Ta2O3Cl4 (space group C2/m, no. 12) was studied in r2SCAN+rVV10, where its binding energy of chains equals 203 meV/Å.